Computed values

compound & method & transition-state Zr–I bond length for the bond being broken [Å] & length of the forming I-Al bond in the transition state [Å] & magnitude of the TS imaginary frequency with the slab atoms held fixed [cm^-1] & net charge on the adsorbate at the saddle point (Bader partitioning) [e] & ΔZPE‡ (forward) [eV] \\
\hline
the reaction ZrI4* + AlH2* → AlH2I* + ZrI3* on Al-terminated D023-ZrAl3(110) & rev-vdW-DF2 & 3.77 & 2.83 & 30 & -1.83 & -0.02 \\